Compound, Symmetry, Method, Formation energy referenced to the F-43m phases of BeSe and CdSe [meV/atom]
BeCd3Se4, P-43m, PET-OMat-S+D3(BJ) (machine-learned potential), 37.58